First-principles data

r2SCAN + spin-orbit coupling predicts that holes in strontium tantalum oxide Sr₅Ta₄O₁₅ (P3̄m1) has a Seebeck coefficient at 300 K (doping 1e+18 per cm³) of 577 μV/K, a Seebeck coefficient at 300 K (doping 1e+19 per cm³) of 380 μV/K, a Seebeck coefficient at 300 K (doping 1e+20 per cm³) of 190 μV/K and a Seebeck coefficient at 300 K (doping 1e+21 per cm³) of 65 μV/K.